{"formula": "Ba2Ag2AsSb", "sg": "P-6m2", "xc": "PET-MAD-S 1.6 (machine-learned potential)", "formation energy [eV per atom]": -0.9}
{"formula": "In2PBi", "sg": "I-42d", "xc": "DFT (LDA)", "formation energy [eV per atom]": -0.1}
{"formula": "tetragonal CuW2Ta2", "sg": "I4/mmm", "xc": "DFT (LDA)", "remark": "doubtful: it includes the strain energy of another functional's geometry", "formation energy [eV per atom]": 0.1}
{"formula": "Ge3C", "sg": "P3m1", "xc": "PET-OMAD-S (machine-learned potential)", "formation energy [eV per atom]": 1.0}
{"formula": "tetragonal CaRb2Cl2I2", "sg": "I4/mmm", "xc": "hybrid DFT (HSE06)", "formation energy [eV per atom]": -2.1}
{"formula": "CaMg7Se8", "sg": "F-43m", "xc": "DFT (PBEsol)", "formation energy [eV per atom]": -1.3}
{"formula": "monoclinic SnSr2Ba3S6", "sg": "C2", "xc": "DFT (PBEsol)", "formation energy [eV per atom]": -1.9}
{"formula": "YZrPt", "sg": "P4/nmm", "xc": "rMS-RPBEl", "formation energy [eV per atom]": -0.9}
{"formula": "hexagonal YSeF", "sg": "P6_3mc", "xc": "SCAN+rVV10", "formation energy [eV per atom]": -3.1}
{"formula": "hexagonal PbFe3Si2", "sg": "P-6m2", "xc": "RPA@PBEsol", "remark": "doubtful: it includes the strain energy of another functional's geometry", "formation energy [eV per atom]": 0.1}
{"formula": "orthorhombic WMo2Si6", "sg": "C222", "xc": "rev-vdW-DF2", "remark": "doubtful: it includes the strain energy of another functional's geometry", "formation energy [eV per atom]": -0.3}
{"formula": "hexagonal AlPt2Y", "sg": "P6_3/mmc", "xc": "DFT (r2SCAN)", "formation energy [eV per atom]": -1.3}
{"formula": "Ca4HfGe3O12", "sg": "P-1", "xc": "DFT (r2SCAN)", "formation energy [eV per atom]": -2.8}
{"formula": "orthorhombic Ru5Ti", "sg": "Cmmm", "xc": "MACE-MPA-0 (machine-learned potential)", "formation energy [eV per atom]": -0.1}
{"formula": "YAlIn2F8", "sg": "P-1", "xc": "DFT (r2SCAN)", "formation energy [eV per atom]": -3.4}
{"formula": "rhombohedral Ag2MgBa", "sg": "R-3m", "xc": "DFT (r2SCAN)", "formation energy [eV per atom]": -0.2}
{"formula": "tetragonal MnAuCaSi2", "sg": "I-4m2", "xc": "hybrid DFT (HSE06)", "formation energy [eV per atom]": -0.5}
{"formula": "3R-AlCuO2", "xc": "rVV10", "formation energy [eV per atom]": -2.3}
{"formula": "Rb2InBr5", "sg": "P4/mmm", "xc": "SevenNet-l3i5 (machine-learned potential)", "formation energy [eV per atom]": -1.4}
{"formula": "orthorhombic In2BaS2Se2", "sg": "Cccm", "xc": "DFT (r2SCAN)", "formation energy [eV per atom]": -1.3}
{"formula": "MgAl2O4", "sg": "Cmcm", "xc": "DFT (PBEsol)", "formation energy [eV per atom]": -3.0, "measured": "MgAl2O4 (Fd-3m): formation enthalpy = -2310.4 kJ/mol (298 K)"}
{"formula": "ScHf2Zr2", "sg": "C2/m", "xc": "r²SCAN+rVV10", "formation energy [eV per atom]": 0.1}
{"formula": "tetragonal ZnAgBaAs2", "sg": "I-4m2", "xc": "hybrid DFT (HSE06)", "remark": "doubtful: it includes the strain energy of another functional's geometry", "formation energy [eV per atom]": -0.6}
{"formula": "hexagonal MoTiCAs", "sg": "P6_3mc", "xc": "DFT (PBEsol)", "formation energy [eV per atom]": -0.7}
{"formula": "cubic ScY3S4", "sg": "Pm-3m", "xc": "DFT (r2SCAN)", "formation energy [eV per atom]": -2.2}
{"formula": "tetragonal PdSc2Mg2", "sg": "I4/mmm", "xc": "hybrid DFT (HSE06)", "formation energy [eV per atom]": -0.5}
{"formula": "monoclinic Al2Si2AsP", "sg": "Cm", "xc": "AM05", "formation energy [eV per atom]": -0.3}
{"formula": "Ag2Zn2In2Te3Se3", "sg": "P1", "xc": "DFT (LDA)", "remark": "doubtful: it includes the strain energy of another functional's geometry", "formation energy [eV per atom]": -0.3}
{"formula": "rhombohedral AlGa4AsSb4", "sg": "R3m", "xc": "hybrid DFT (HSE06)", "remark": "doubtful: it includes the strain energy of another functional's geometry", "formation energy [eV per atom]": -0.3}
{"formula": "Nb3SeS8", "sg": "C2/m", "xc": "rVV10", "formation energy [eV per atom]": -0.8}
{"formula": "tetragonal TaTi2Si2", "sg": "P4/mbm", "xc": "SevenNet-0 (machine-learned potential)", "formation energy [eV per atom]": -0.8}
{"formula": "cubic AgSc3Mg4", "sg": "Im-3m", "xc": "DFT (PBEsol)", "formation energy [eV per atom]": 0.0}